With r²SCAN+rVV10, we obtain for the (01-12) face of BaRuO5 (R32) an ionization potential (IP) of 7.00 eV. With the study of a defect (r²SCAN+rVV10, against HSE06's band edges), we obtain for interstitial H in KMgP (P4/nmm) a ΔH_f of the defect at E_F = E_VBM + E_g/2 in its most favorable growth limit of 1.58 eV. Calculations on ZnTe doped to 10^16.9 cm⁻³ with copper and grown at 520 °C with the anion chemical potential a fraction 1 of the way from the anion-poor to the anion-rich limit with VASP (PBEsol) (remark: in holes, at the solubility limit) yield a log10 of the doping limit in cm⁻³ of 20.06. Calculations on La2Ni2As (Cmcm) with r²SCAN+rVV10 yield a magnetization M of 0.11 μB/atom.